[DFT-PBEsol] Ta2Nb2Co4SiGe3 (space group I-42m, tetragonal): E_f = -0.60 eV atom⁻¹
[DFT-r2SCAN] RbNaIn2Si2 (space group P4mm, tetragonal): crystallographic density D_x = 3.807 g/cm3, avg. NN distance r_NN = 3.000 Å, a-axis lattice constant = 4.509 Å, mean In-site bond distance (CN = 4) = 2.805 Å
[r2SCAN+rVV10] VNi2 (space group Cmcm): DOS within ~0.4 eV of E_F = 0.779 states/eV per atom, spin polarization near the Fermi level = 4.42 %, largest atomic spin magnetic moment = 0.501 Bohr magnetons
[RPA@r2SCAN] Z-phase TaCrN (space group P4/nmm): E_f = -0.85 eV atom⁻¹
[PET-OMAD-S (machine-learned potential)] MgZn2O3 (space group P-3m1): V/N = 9.6 Å3/atom
[MACE-MPA-0 (machine-learned potential)] SrCa4O5 (space group C2/m, monoclinic), biaxial ε_∥ = +1.6%, (001) plane: V/N = 15.2 Å3/atom
[DFT-r2SCAN] Cs4TlI3Cl2 (space group P1): one-third of the trace of the high-frequency dielectric tensor = 2.780, static refractive index n(0) averaged over directions = 1.667
[PBEsol on HSE06 bands + SOC] Ge3Si (space group R3m), +1% biaxial strain in the (0001) plane (remark: doubtful): directionally averaged electron mobility at 300 K = 11070 cm² V⁻¹ s⁻¹, electron mobility at 300 K averaged over directions in the strained plane = 15550 cm² V⁻¹ s⁻¹, μ_e at 300 K (⊥ strained plane) = 2094 cm² V⁻¹ s⁻¹, hole mobility μ_h at 300 K (averaged over directions) = 2210 cm² V⁻¹ s⁻¹, average μ_h in the strain plane at 300 K = 1023 cm² V⁻¹ s⁻¹, hole mobility perpendicular to the strained plane at 300 K = 4584 cm² V⁻¹ s⁻¹; vs lab value: Si0.25Ge0.75 (alloy, Fd-3m): electron mobility 370 cm²/(V s) (2.9e+16 carriers per cm³)